First-principles data

r²SCAN gives SrPd4Ge (C2/m) a computed band gap of 0.0 eV.
HSE gives HgAtF (P-1) a computed band gap of 1.3 eV.
HSE gives RbSrVSe4 (P2_1/m) a computed band gap of 1.9 eV.
r²SCAN predicts that Ce2ZrGeN5 (Cmc2_1) has a computed band gap of 0.0 eV.
HSE gives ZnSe2O5 (Pbcn) a computed band gap of 4.4 eV.
r²SCAN gives YIrAsO (P4/nmm) a computed band gap of 0.0 eV.
HSE gives Ce2N2Se (P-3m1) a computed band gap of 1.9 eV.
HSE predicts that Na2PrSmSe4 (P2/m) (remark: 4f levels left out) has a computed band gap of 2.5 eV.
HSE gives Ba2SrS3 (Immm) a computed band gap of 3.2 eV.
HSE predicts that SrMn6O11 (Cmc21) has a computed band gap of 1.6 eV.
HSE predicts that RbPtTeO6 (P312) has a computed band gap of 1.1 eV.
HSE gives K4Eu2UGe4O16 (P-1) a computed band gap of 3.6 eV.
HSE predicts that Mg2CdZnSe4 (I-42m) has a computed band gap of 2.7 eV.
HSE gives Ce3AmO8 (R-3m) a computed band gap of 1.4 eV.
HSE predicts that NaCeBrCl4 (C2/m) has a computed band gap of 2.6 eV.
r²SCAN gives FrNaHgF6 (P312) a computed band gap of 1.2 eV.
HSE predicts that Ba2Ag3US6 (C2/m) has a computed band gap of 2.0 eV.
HSE gives Cs3PtO2 (Pnnm) a computed band gap of 1.5 eV.
HSE gives KZn2AcF8 (I-4) a computed band gap of 7.6 eV.
HSE gives CoMn2Fe3(PO4)6 (P1) a computed band gap of 2.3 eV.
HSE predicts that SnBi2Po4 (R-3m) has a computed band gap of 0.0 eV.
HSE predicts that Ca2Mn2N3 (C2/m) has a computed band gap of 0.0 eV.
HSE predicts that YbP5O14 (C2/c) has a computed band gap of 5.0 eV.
r2SCAN+rVV10 predicts that RbHoSiSe4 (P2_1/m) (remark: 4f levels left out) has a computed band gap of 2.3 eV.